Simulation summary

PBEsol gives the (100) surface of CaMgGa2Al (I-4m2) (4.2 Å film) a calculated band-gap energy of 0.00 eV. TPSSh predicts that InSbSe (Pm, No. 6) has a calculated band-gap energy of 1.37 eV. As measured, bulk Ta2Ge (phase not stated) has a band gap of 0 eV (a metal, no gap). PBEsol predicts that a Ta$_{2}$Ge(100) slab (Pnma, No. 62) (film thickness 10.2 Å) has a calculated band-gap energy of 0.00 eV. r²SCAN+rVV10 gives a L12 TiCo$_{3}$(311) slab (Pm$\bar{3}$m, No. 221) (film thickness 6.4 Å) (remark: doubtful) a calculated band-gap energy of 0.00 eV. HSE06 gives a ScHfIr$_{2}$(100) slab (I4/mmm, No. 139) (film thickness 4.4 Å) a calculated band-gap energy of 0.00 eV. HISS gives the (110) surface of Ga2GeSe (I-42d) (8.1 Å film) a calculated band-gap energy of 1.64 eV. HSE06 gives an Y$_{2}$NiZn(110) slab (Fm$\bar{3}$m, No. 225) (film thickness 12.1 Å) a calculated band-gap energy of 0.00 eV. rMS-RPBEl predicts that Ta$_{3}$S$_{4}$ (P6$_{3}$/m, No. 176) has a calculated band-gap energy of 0.00 eV.